According to r2SCAN meta-GGA, MnFe4N5 (space group I-4) has a formation energy per atom of -0.20 eV/atom.

At the r²SCAN+rVV10 level, Ta3Sb4 (space group C2/m) shows a formation energy per atom of -0.16 eV/atom.

At the r²SCAN+rVV10 level, Y2Sc2ZrP3 (space group C2/m) shows a formation energy per atom of -1.15 eV/atom.

According to r2SCAN meta-GGA, Ca4P2Te (space group Pnma) has a formation energy per atom of -1.53 eV/atom.

According to r²SCAN+U, IrVO3 (space group P4/nmm) has a formation energy per atom of -1.57 eV/atom.

According to r2SCAN meta-GGA, Ca3HfO5 (space group P-1) has a formation energy per atom of -3.42 eV/atom.

At the r²SCAN+rVV10 level, PdGeSb2S6 (space group C2/m) shows a formation energy per atom of -0.34 eV/atom.

At the r²SCAN+rVV10 level, Bi2RuO5 (space group R-3m) shows a formation energy per atom of -1.08 eV/atom.

According to r2SCAN meta-GGA, Ti4NiBe3 (space group Im-3m) has a formation energy per atom of -0.20 eV/atom.

According to HSE06+D3, C28H2O10N28S4 (space group C2/m) has a formation energy per atom of 0.15 eV/atom.

At the r²SCAN+rVV10 level, Mo5P3 (space group Amm2) shows a formation energy per atom of -0.28 eV/atom.

According to r2SCAN meta-GGA, Y2PtO5 (space group P3m1) has a formation energy per atom of -2.63 eV/atom.

According to r2SCAN meta-GGA, Hf5Nb3 (space group Pmmn) has a formation energy per atom of 0.02 eV/atom.

At the r²SCAN+rVV10 level, RbAcTe2 (space group Fm-3m) shows a formation energy per atom of -1.56 eV/atom.

According to r²SCAN+rVV10, Pt3CuGe4 (space group Pm) has a formation energy per atom of -0.33 eV/atom.

According to r2SCAN meta-GGA, Cu2ScAlO4 (space group C2/m) has a formation energy per atom of -2.38 eV/atom.